Simulation summary

compound  symmetry  case  functional  remark  result
CoCuSn₄ intermetallic  P4/mmm, no. 123  -  PBEsol  -  DOS within ~0.4 eV of E_F 0.463 states/eV per atom
NaCl-type manganese mononitride  -  lead replacing manganese, sublattice concentration 1/16  HSEsol  not the ground state; doubtful  total magnetization of the cell 60.93 μ_B
SrCa₃Zn₂ intermetallic  P4/mmm, no. 123  (101) surface, 14.3 Å thin film  PBEsol  doubtful  DOS within ~0.2 eV of E_F 1.014 states/eV per atom
IrCu intermetallic  -  film, in (110) orientation,, ~8 Å thick ({110} of the parent tetragonal lattice), outermost Cu replaced by Ag  r2SCAN  -  work function 5.0 eV
Ge₆SnTe₈  R-3, no. 148  two-dimensional (2D) nanosheet, 1-layer slab  LDA  -  electron affinity 5.2 eV
V₁₀Co intermetallic  C2/m, no. 12  (110) surface, 7.7 Å thin film  r2SCAN  -  work function 4.0 eV
lanthanum platinum arsenide La₂PtAs  Cmcm, no. 63  (110) surface, 8.1 Å thin film  r2SCAN  -  mean nearest-neighbour distance 2.900 Å; film thickness measured between the outermost atomic centers 7.119 Å; min. internuclear distance 2.841 Å
titanium dibromide  C2/m, no. 12  -  r2SCAN  -  calculated gap between the highest occupied and lowest unoccupied levels 0.194 eV